Calculated properties

a single Ti adatom at an A step (with a square microfacet) of Rh(111) | transition-state theory on r²SCAN+rVV10 with PBEsol's prefactor (remark: this method missed its lab check on barriers; the slab's magnetism may be an artefact; the prefactor is assumed, and may be tenfold off) | rate per path of descending the step by exchange (25 °C): 4.1e+06 s⁻¹ | rate per path of descending the step by exchange (100 °C): 6.2e+07 s⁻¹ | rate per path of descending the step by exchange (250 °C): 1.4e+09 s⁻¹ | rate per path of descending the step by exchange (400 °C): 7.7e+09 s⁻¹